DFT results

cubic EuInPt4 [No. 216], point defect K_Eu, 1 in every 4 substituted by DFT (PBEsol) -> lattice constant a 7.584 Å, mean distance from the doped site to its 16 nearest neighbours 3.179 Å, change in volume per atom 0.186 %
Au3Ag2In [P-6m2] by DFT (PBEsol) -> density of states within about 0.2 eV of the Fermi level 0.272 states/eV per atom
tetragonal BaPdRhSb2(100) slab [No. 129], 9.4 Å thick by r2SCAN+D3(BJ)+SOC (remark: doubtful: it includes the strain energy of another functional's geometry) -> surface energy 0.98 J/m2
tetragonal MoSi2W [No. 99], neutral point defect Mo_W, 32-atom host supercell by OFR2 -> density of states within about 0.4 eV of the Fermi level 0.334 states/eV per atom
monoclinic Hg2MgSTe2 [No. 8], point defect Cl_Te (next to 3 Hg and 1 Mg), 1 in every 12 substituted by SG4 (remark: doubtful: it includes the strain energy of another functional's geometry) -> substitution energy -0.47 eV
tetragonal AgNbPd14 [No. 123], point defect Pt_Pd (site 1 of 5), 1 in every 28 substituted by vdW-DF2 -> density of states within about 0.4 eV of the Fermi level 1.052 states/eV per atom
monoclinic SSc6SeTe [No. 8] by DFT (PBEsol) -> density of states within about 0.4 eV of the Fermi level 0.910 states/eV per atom, energy of mixing from Sc6Te2Se and Sc6S2Se in the C2/m structure 11.53 meV/atom
TiMo2Ga2 [P4/mbm], (101) surface, 9.1 Å film by DFT-LDA (remark: doubtful: the cells may differ in a second way, such as a distortion that only some of them made, so their differences needn't come from the stated change) -> work function 4.21 eV
rhombohedral Br2SeSr2 [No. 166], two-dimensional crystal, 1L by r2SCAN+D3(BJ) -> theoretical smallest direct gap 4.329 eV
orthorhombic N3Sr3V [No. 63], neutral point defect Va_V, supercell size: 28 atoms, reference: pure elements by r2SCAN+rVV10 -> formation energy 7.29 eV
trigonal In7Mg2 [No. 162] by HSE06 hybrid DFT (remark: doubtful) -> density of states within about 0.2 eV of the Fermi level 0.298 states/eV per atom
PtCuTe4 [P2/m], neutral Cu vacancy, 48-atom cell by vdW-DF-C09 -> density of states within about 0.4 eV of the Fermi level 0.497 states/eV per atom
hexagonal Al3AuRh2Zr3(10-10) slab [No. 189], 12.5 Å thick by r2SCAN+SOC (remark: doubtful: it includes the strain energy of another functional's geometry) -> surface energy 2.13 J/m2
Ti2Nb2Mo2CoCu [P-4m2] by MS-B86bl -> density of states within about 0.4 eV of the Fermi level 0.728 states/eV per atom, spin polarisation near the Fermi level 11.62 %, largest spin moment on one atom 1.206 μB
tetragonal Ir4Ni5(100) slab [No. 139], 7.8 Å thick by HSE06 hybrid DFT (remark: doubtful) -> work function 4.31 eV
wurtzite-stannite Cu2GeHgS4 by r2SCAN0 -> theoretical widest gap near the Fermi level 2.176 eV, theoretical gap between filled and empty levels 2.176 eV; vs measured: band gap = 1.6 eV (high-temperature orthorhombic)